{"compound": "CuBi", "space_group": "P63/mmc", "system": "(11-20)-oriented surface, 6.5 Å thick", "method": "DFT (PBEsol)", "avg. NN distance r_NN [Å]": 2.654, "film thickness (nucleus to nucleus) [Å]": 4.362, "minimum distance between any two atoms [Å]": 2.545}
{"compound": "ZnNiTe2", "space_group": "P-3m1", "system": "(10-10) surface, 14.6 Å film", "method": "DFT (PBE)", "work function Φ [eV]": 4.74}
{"compound": "silicon disulfide", "space_group": "P42/nmc", "system": "two-dimensional structure, 4 monolayers", "method": "HSE06@PBE", "E_vac − E_CBM [eV]": 3.62}
{"compound": "orthorhombic tridymite (SiO2)", "space_group": "C2221", "measured": "SiO2 (low quartz (α-quartz), P3121): formation enthalpy = -910.9 kJ/mol (298 K)", "method": "PBE+D3(BJ)", "remark": "doubtful: it includes the strain energy of another functional's geometry", "ΔE_f [eV per atom]": -2.81}
{"compound": "Ti2VC3", "space_group": "Immm", "method": "DFT (PBEsol)", "ΔE_f [eV per atom]": -0.79}
{"compound": "LaY3O6", "space_group": "P3m1", "system": "(11-20)-oriented surface, 7.4 Å thick", "method": "DFT (PBE)", "E_vac − E_CBM [eV]": 0.82}
{"compound": "Sr2HfTiO6", "space_group": "I4/m", "method": "SevenNet-0 (machine-learned potential)", "remark": "doubtful: the cell and its end members may not have kept one structure", "formation energy referenced to the I4/mcm phases of SrHfO3 and SrTiO3 [meV atom⁻¹]": 8.221}
{"compound": "R8 tin", "system": "(11-20)-oriented surface, film thickness: 7.0 Å, termination: H", "method": "DFT (r2SCAN)", "E_vac − E_CBM [eV]": 3.88}
{"compound": "InGa2N3", "space_group": "P3m1", "method": "DFT (PBE)", "calculated maximum gap around the Fermi energy [eV]": 0.379, "calculated gap between the highest occupied and lowest unoccupied levels [eV]": 0.379}
{"compound": "Sc3InN4", "space_group": "R-3m", "system": "(11-20) surface, 6.4 Å film", "method": "DFT (PBEsol)", "ionization potential (IP) [eV]": 4.03}
{"compound": "Mg4HfN4", "space_group": "P-43m", "system": "neutral N self-interstitial (N_i), 36 atoms per supercell", "method": "DFT (PBE)", "total magnetization of the cell [μ_B]": 1, "maximum atom-resolved spin moment [μ_B]": 0.532}
{"compound": "GaAlN2", "space_group": "P3m1", "system": "(11-20) surface, 9.4 Å film", "method": "DFT (PBEsol)", "E_vac − E_CBM [eV]": 3.54}
{"compound": "ScZnAlO4", "space_group": "R3m", "system": "substitutional Li on the Zn site (Li_Zn), -3% biaxial strain in the (0001) plane (indexed on the ordered cell), 1 in 4", "method": "DFT (PBEsol)", "remark": "doubtful", "total magnetization of the cell [μ_B]": 0.958, "maximum atom-resolved spin moment [μ_B]": 0.143}
{"compound": "strontium magnesium fluoride", "space_group": "Cmc21", "system": "substitutional Na on the Mg site (Na_Mg), substituted fraction x = 1/4", "method": "PET-OMat-S (machine-learned potential)", "substitution energy [eV]": 5.71}
{"compound": "CdSnS2", "space_group": "P4/mmm", "system": "(110) surface, 5.6 Å film", "method": "DFT (PBEsol)", "work function Φ [eV]": 4.14}
{"compound": "Sc2Zn2AlInO8", "space_group": "Cm", "method": "DFT (PBEsol)", "average bond length from In to its 6 closest atoms [Å]": 2.235, "average bond length from Al to its 6 closest atoms [Å]": 2.043}